- EuAlGeH in P3m1: r²SCAN density 5.80 g/cm³, energy above competing phases -62 meV/atom, cohesive energy 3.64 eV/atom, states at Fermi level 0.02 per eV per atom
- ThPt6B2 in C2/m: r²SCAN density 16.66 g/cm³, energy above competing phases 49 meV/atom, cohesive energy 6.53 eV/atom, states at Fermi level 0.31 per eV per atom
- WAg2S4 in I-42m, no. 121: r2SCAN+rVV10 density 5.23 g/cm³, energy above competing phases 106 meV/atom, cohesive energy 4.21 eV/atom
- Ac2SnTe in R-3m: r²SCAN density 7.29 g/cm³, energy above competing phases 11 meV/atom, cohesive energy 4.54 eV/atom, states at Fermi level 0.10 per eV per atom
- TbAl in Pbcm: r²SCAN density 6.59 g/cm³, energy above competing phases -17 meV/atom, states at Fermi level 0.52 per eV per atom; vs measured: density 6.621 g/cm³ (X-ray density)
- Al2RhV3O12 in C2/m: r²SCAN density 4.15 g/cm³, energy above competing phases 10 meV/atom, cohesive energy 5.89 eV/atom
- Na7O2Br3 in I4/mmm, no. 139: r²SCAN density 2.97 g/cm³, energy above competing phases 1 meV/atom, cohesive energy 3.04 eV/atom
- Eu2O5C in C2, no. 5: r²SCAN density 6.33 g/cm³, energy above competing phases 39 meV/atom, cohesive energy 5.87 eV/atom, states at Fermi level 0.15 per eV per atom
- Hf8Cu16Si16H in Cm, no spin: r²SCAN density 8.50 g/cm³, cohesive energy 4.99 eV/atom, states at Fermi level 0.275 per eV per atom
- Co3Ni2RuP3 in Amm2: LDA density 8.47 g/cm³, states at Fermi level 0.97 per eV per atom
- GdLiO2 in Pnma, no. 62: r²SCAN density 6.30 g/cm³, energy above competing phases -1 meV/atom, cohesive energy 5.89 eV/atom
- SnZrSb in Pnma, no. 62: PBEsol density 7.88 g/cm³, states at Fermi level 0.45 per eV per atom
- InBa3N in Pm-3m, no. 221: r2SCAN+rVV10 density 5.22 g/cm³, cohesive energy 3.37 eV/atom, states at Fermi level 0.71 per eV per atom
- PtPd2Ac2K in Cmcm, no. 63: r2SCAN+rVV10 density 8.87 g/cm³, cohesive energy 4.62 eV/atom, states at Fermi level 0.367 per eV per atom
- HoOF in P-43m: r²SCAN density 8.53 g/cm³, energy above competing phases 24 meV/atom; vs measured: HoOF (phase not stated): density 8.4 g/cm³
- Mg2HfCo4B4 in I4/mmm: r²SCAN density 7.08 g/cm³, energy above competing phases 59 meV/atom, cohesive energy 5.21 eV/atom, states at Fermi level 0.40 per eV per atom
- anti-Ruddlesden-Popper Bi2Ba4O: r2SCAN+rVV10 density 6.33 g/cm³, energy above competing phases -60 meV/atom, cohesive energy 4.13 eV/atom
- Pb2CaTeO6 in P21/c, no. 14: r²SCAN density 7.74 g/cm³, energy above competing phases 9 meV/atom, cohesive energy 4.43 eV/atom; vs measured: Pb2CaTeO6 (monoclinic): density 7.888 g/cm³ (X-ray density)
- calcite-type ScBO3: r²SCAN density 3.44 g/cm³, energy above competing phases -18 meV/atom, cohesive energy 7.02 eV/atom; vs measured: density 3.45 g/cm³ (calcite type)
- AuKF6 in R-3, no. 148: r²SCAN density 4.98 g/cm³, energy above competing phases -124 meV/atom, cohesive energy 2.89 eV/atom
- SnNbSb in Fmmm, no. 69: r2SCAN+rVV10 density 8.43 g/cm³, energy above competing phases 7 meV/atom, cohesive energy 4.59 eV/atom, states at Fermi level 0.30 per eV per atom
- ScLa3 in Pm-3m, no. 221: PBE density 5.70 g/cm³, cohesive energy 4.17 eV/atom, states at Fermi level 1.28 per eV per atom
- 1T-Ta2CS2: r2SCAN+rVV10 density 9.08 g/cm³, cohesive energy 7.19 eV/atom, states at Fermi level 0.26 per eV per atom
- NaNbO7Se2 in Cmc21, no. 36: r2SCAN+rVV10 density 4.25 g/cm³, energy above competing phases -17 meV/atom, cohesive energy 4.75 eV/atom